Formula & Space group & System & Theory & Remark & Result \\
\hline
SiGeO4 & F-43m & - & PBE & - & E_form -2.04 eV atom⁻¹ \\
Ni₂Cu₅ & C2/m, No. 12 & +3.6% biaxial strain in the (001) plane & r2SCAN & - & average DOS within approximately ±0.2 eV of the Fermi level 0.518 states/eV per atom \\
Au₄In₃Sn & Pmm2, No. 25 & - & PBE & - & average volume per atom 22.1 Å³ per atom \\
CaPbZrTiO6 & Pm & +2% biaxial strain in the (010) plane & optB88-vdW+U & - & calculated lowest direct bandgap 3.393 eV \\
Cd2SSe & R3m & -3% biaxial strain in the (0001) plane & Stillinger-Weber (force field) & without LO-TO splitting & highest optical phonon frequency at Γ 376 cm-1 \\
InB5N5P & P3m1 & - & LDA & doubtful: it includes the strain energy of another functional's geometry & E_form -0.35 eV atom⁻¹ \\
Co₃Cu₂ & Immm, No. 71 & +1.6% uniaxial strain along [100], other dimensions held & LDA & - & net magnetization 0.88 μB/atom \\
HfSn₃Se₈ & Pm3̄m, No. 221 & at 8 GPa & PW91 & - & average DOS within approximately ±0.4 eV of the Fermi level 0.659 states/eV per atom \\
Cu₃Sn & P6₃/mmc, No. 194 & +3% uniaxial strain along [1-100] & PBEsol & doubtful: the k-mesh, or the interpolation on it, may be too coarse; without LO-TO splitting & highest optical phonon frequency at Γ 229 cm-1 \\
Fe₃Co₂Ni & Cmmm, No. 65 & +2% biaxial strain in the (001) plane & PBE & - & longest Fe–X distance (X = first-shell neighbor) 2.910 angstrom; lattice strain Δd/d0 of the (001) planes -3.572 % \\
CdZn₂PAs & P4mm, No. 99 & on the lattice of PbZn2PAs & PBE & - & mean NN distance 2.600 angstrom; average Cd-site bond length (9 nearest neighbors) 3.259 angstrom \\
PtPdGe₂ & Pmn2₁, No. 31 & at 2.5 GPa & PET-OMat-S (machine-learned potential) & - & average volume per atom 16.5 Å³ per atom \\
MgSc₂PbO₆ & P6̄m2, No. 187 & - & MACE-MPA-0 (machine-learned potential) & without LO-TO splitting & highest optical phonon frequency at Γ 620 cm-1 \\
TaNbO₅ & Pm, No. 6 & +1% uniaxial strain along [001] & PBEsol & - & total energy per atom referenced to zero strain 0.148 meV per atom; uniaxial stress σ (positive in tension) 0.578 GPa \\
HfZr₂S₆ & - & isolated sheet, +3% uniaxial strain in its plane, at right angles to a shortest lattice vector & PBEsol & - & lattice constant a 3.603 angstrom; b-axis length 19.36 angstrom; mean NN distance 2.543 angstrom; thickness between the outermost atoms 2.865 angstrom; min. Hf–1NN distance 2.531 angstrom; longest Hf–X distance (X = first-shell neighbor) 2.549 angstrom \\
Ru₃Co₅ & Pmm2, No. 25 & - & PBE & - & average volume per atom 11.9 Å³ per atom \\